When Pt_i in Zn7MgSe8 (F-43m) (alloy with ordered site occupancies) is calculated with r2SCAN meta-GGA, the minimum Pt–Se interatomic distance in charge state +1 is 2.38 Å and the minimum Pt–Zn interatomic distance in charge state 0 is 2.36 Å.